Simulation summary

[r²SCAN ΔSCF on r²SCAN+rVV10 geometries] α-cristobalite SiO2(101) surface with 2.4 OSi(CH3)3 and 2.4 OH groups per nm², Nb atom (bonded to 5 Cl, and to O of the surface) of intact adsorbed NbCl5, areal coverage of 0.61 per square nanometer (remark: not checked against measurements; one of several forms of this termination; less sure for a transition metal in a compound): Nb 3d5/2 binding-energy shift excluding final-state relaxation, relative to Nb coordinated to 5 Cl in gaseous NbCl5 = -0.67 eV